{"compound": "NiAl2", "space_group": "I4/mmm", "system": "shear strain of +6.75% between the [001] and [100] directions", "method": "PW91", "D(E) averaged from about 0.2 eV below to about 0.2 eV above EF [states/eV per atom]": 0.276, "average vF [10⁵ m/s]": 7.733, "strain-induced change in total energy [meV atom⁻¹]": 21.50, "τ [GPa]": 7.384}
{"compound": "Pt2Ni2SiGe3", "space_group": "Pm", "system": "+3% biaxial strain in the (010) plane, other dimensions held", "method": "WC", "D(E) averaged from about 0.2 eV below to about 0.2 eV above EF [states/eV per atom]": 0.348}
{"compound": "Co2PBr", "space_group": "R3m", "method": "GGA-PBE", "D(E) averaged from about 0.2 eV below to about 0.2 eV above EF [states/eV per atom]": 0.558, "average vF [10⁵ m/s]": 3.180, "spin polarization around the Fermi energy [%]": -22.40, "largest local magnetic moment (spin contribution) [μB]": 1.712}
{"compound": "Fe2OSe", "space_group": "P4/mmm", "method": "LDA", "remark": "not the ground state", "D(E) averaged from about 0.2 eV below to about 0.2 eV above EF [states/eV per atom]": 1.007, "average vF [10⁵ m/s]": 3.000, "spin polarization around the Fermi energy [%]": -52.74, "largest local magnetic moment (spin contribution) [μB]": 2.612}
{"compound": "SrIn2", "space_group": "P63/mmc", "system": "+2% uniaxial strain along [1-100], other dimensions held", "method": "GGA-PBE", "D(E) averaged from about 0.2 eV below to about 0.2 eV above EF [states/eV per atom]": 0.188, "strain-induced change in total energy [meV atom⁻¹]": 2.488, "longitudinal stress in uniaxial tension (+) or compression (−) [GPa]": 1.273}
{"compound": "AuCu3Sn4", "space_group": "P-3m1", "method": "GGA-PBE", "D(E) averaged from about 0.2 eV below to about 0.2 eV above EF [states/eV per atom]": 0.350}
{"compound": "FeCoMnNi", "space_group": "Pmmm", "system": "+2% uniaxial deformation along [100]", "method": "GGA-PBE", "D(E) averaged from about 0.2 eV below to about 0.2 eV above EF [states/eV per atom]": 1.349, "average vF [10⁵ m/s]": 2.579, "spin polarization around the Fermi energy [%]": 37.89, "largest local magnetic moment (spin contribution) [μB]": 1.698}
{"compound": "Mg3Pd3As4", "space_group": "P-43m", "system": "in the unit cell of Mg3Cu3As4", "method": "GGA-PBEsol", "D(E) averaged from about 0.2 eV below to about 0.2 eV above EF [states/eV per atom]": 0.493}